Computed values

With r2SCAN+rVV10, we obtain for a 5-atom Zn cluster on bare wurtzite ZnO(10-10) (lowest form found, unreacted with the surface) (remark: this method missed its lab check) an E$_b$/n relative to isolated adatoms (positive = attractive) of 0.12 eV, an energy required to detach a single atom from the cluster onto the bare surface as an isolated adatom of 0.34 eV, a formation energy per atom relative to the bulk metal of 0.47 eV, an average binding energy per atom of the supported cluster, free-atom reference (positive = bound) of 1.21 eV and a dissociation energy into adsorbed 3-atom and 2-atom clusters of 0.90 eV.
With r2SCAN+rVV10, we obtain for a 3-atom Rh cluster on Ge(100)-(2×1), with one H on each dimer atom (lowest form found, including any reaction with the surface) (remark: this method missed its lab check; an atom lies within the surface; includes the cost of raising sunken adatoms to the surface; it reacts with the surface, and a lower structure may well be missing) an E$_b$/n relative to isolated adatoms (positive = attractive) of 1.03 eV.